Task: estimate the r²SCAN + T-matrix and Boltzmann transport result for Bi on C's site in 4H-SiC in P63mc (4H polytype, hexagonal (h) C site, charge +1, no free-carrier scattering, 1e20 defects/cm³) (remark: this method missed its lab check on dopants that give free carriers; the defect's scattering is probably a little low).
Answer: lattice thermal conductivity perpendicular to the c axis at 300 K 126 W m⁻¹ K⁻¹ and lattice thermal conductivity along the c axis at 300 K 114 W m⁻¹ K⁻¹